Simulation summary

According to DFT (r2SCAN), VNi2Ru2Si3 (P-4m2) (remark: doubtful: it includes the strain energy of another functional's geometry) has a mixing enthalpy with respect to P4/mmm VRu<sub>4</sub>Si<sub>3</sub> and P4/mmm VNi<sub>4</sub>Si<sub>3</sub> of 70.87 meV/atom.